## Ti2TaAl3 (Cmmm)
DFT (PBEsol) results
formation enthalpy: -0.36 eV per atom

## orthorhombic Ta2WMoN4 (tantalum tungsten molybdenum nitride) (Pmm2, orthorhombic)
r²SCAN+rVV10 results
remark: doubtful: it includes the strain energy of another functional's geometry
formation enthalpy: -0.90 eV per atom

## CdTe (cadmium telluride), uniaxial ε_[001] = +3%, ε⊥ = 0
r2SCAN meta-GGA results
E(ε) − E(0): 4.435 meV atom⁻¹
axial stress under uniaxial loading (tensile positive): 1.511 GPa

## WPt5 (P2/m)
HSE06 hybrid DFT results
theoretical Eg: 0.00 eV

## CaTiZnGa (F-43m)
r2SCAN meta-GGA results
cell volume per atom: 19.4 Å³ per atom

## tetragonal Cs2Na2Mg4SbAs3 (I4mm, tetragonal), biaxially strained by -3.6% in the (001) plane, cell otherwise fixed
rMGGAC results
theoretical Eg: 1.93 eV

## cubic Sr3InO (strontium indium oxide) (Pm-3m, cubic), (001) in-plane biaxial strain of -2%
BEEF-vdW results
cell volume per atom: 28.7 Å³ per atom

## rhombohedral GeSbSe3 (R3m, rhombohedral), at the lattice parameters of GeSbTe3
HSE03+SOC results
theoretical Eg: 0.00 eV